Computed values

Crystal  Symmetry  System  Theory  Electron effective mass [m0]
Cu₄InGaAl₂S₈  Amm2  under uniaxial strain of -2% in the [100] direction  PBEsol  0.16